Si(001)-2×1 without spectator adsorbates, band of the rock of SiH2 bonded to Ge and Si (mixed with the motion of the slab's own bonds; one mode per cell) at the reacting site before the step SiH2* → SiH* + H* (bridging neighbouring atoms of two dimers in one row (Si and Ge)), 2.4 nm² per periodic cell
functional: r²SCAN+rVV10
harmonic wavenumber: 415 cm-1
harmonic wavenumber with D in place of H: 343 cm-1

α-cristobalite SiO2(101) with a surface NH2 density of 4.9 nm⁻², band of the scissor of NH2 bonded to Si (one mode per cell) at the reacting site before the step N-H* + SiMe3(NMe2) → N-SiMe3* + HNMe2, 1.6 nm² per periodic cell
functional: r²SCAN+rVV10
remark: such values missed their lab check in r2SCAN+rVV10; one of several forms of this termination
harmonic wavenumber: 1562 cm-1
harmonic wavenumber with D in place of H: 1171 cm-1